Relaxed structures from a DFT study of an ordered monolayer of the phosphonic acid C11H25O3P (R-PO(OH)2 → RPO3H* + H*, R = undecyl, H* on a surface anion) on bare rutile TiO2(110)

They can include metastable forms, forms that only their symmetry keeps from distorting, and reference structures, such as a clean host or a free molecule. Many lattices were held, and may come from another functional. Learned potentials proposed many of the starting structures, and made any amorphous part.

A slab (11 C, 29 H, 29 O, 1 P and 12 Ti atoms), relaxed in rev-vdW-DF2 with the first 18 atoms held:
82
Lattice="4.7614 3.4867 0 -3.8299 5.23 0 0 0 48" pbc="T T F"
H -3.136 5.734 1
H -0.756 7.477 1
H -0.01 4.998 1.433
H 2.371 6.741 1.433
O -1.346 6.812 1.391
O 1.035 8.555 1.391
O -1.915 2.615 2.001
O 0.466 4.358 2.001
Ti 0 0 3.27
Ti 2.381 1.743 3.27
O 0.441 1.895 3.27
Ti -0.725 3.487 3.27
O 2.821 3.639 3.27
O -1.89 5.078 3.27
Ti 1.656 5.23 3.27
O 0.491 6.821 3.27
O -1.915 2.615 4.538
O 0.466 4.358 4.538
O -3.819 5.227 5.316
O -1.428 6.982 5.313
Ti 0.47 4.359 6.526
O -1.468 4.504 6.529
Ti -0.23 7.849 6.549
O 0.048 2.47 6.554
O 2.403 4.195 6.579
Ti -2.598 6.114 6.558
O 0.921 6.254 6.56
Ti -1.896 2.611 6.671
O 0.012 0.03 7.871
O -1.417 6.921 7.884
O 0.395 4.386 8.531
O -1.894 2.644 8.552
O 2.771 3.639 9.731
Ti 4.706 3.542 9.776
Ti 1.572 5.218 9.77
Ti 2.355 1.749 9.855
O 0.453 1.93 9.894
O 0.559 6.876 9.861
Ti -0.702 3.585 9.955
O -1.95 5.067 9.964
O 0.489 4.399 11.046
O 2.869 6.012 11.232
H 3.378 5.264 11.656
O -1.208 7.042 11.807
O 4.328 3.716 11.86
H 1.746 6.552 12.362
P -0.112 7.752 12.634
O 1.052 6.774 13.066
H 0.984 2.636 13.376
H 1.319 4.337 13.704
C 1.461 3.318 14.101
C 2.956 2.974 14.202
H -1.182 2.835 14.547
H 3.55 3.783 14.664
H -0.737 7.31 14.837
H -0.931 4.488 15.102
C -0.747 3.43 15.374
C 0.757 3.169 15.45
H 0.924 2.138 15.824
H 1.345 6.275 15.776
H 1.216 3.84 16.202
H -3.157 4.423 16.388
C 1.781 6.84 16.622
C -1.477 3.094 16.676
H -1.301 2.028 16.925
H -0.885 6.184 17.007
H -1.032 3.673 17.509
H 3.218 2.594 17.61
C 1.052 6.477 17.916
C -0.45 6.754 17.851
H 1.219 5.405 18.144
H 0.711 0.869 18.154
H 0.959 2.514 18.743
H 1.496 7.039 18.761
C 1.112 1.45 19.006
C -1.217 6.409 19.128
H -1.054 5.343 19.381
H -0.805 6.991 19.975
H -0.754 1.309 20.135
C 0.323 1.117 20.27
H -3.388 5.286 20.546
H 0.667 1.721 21.125
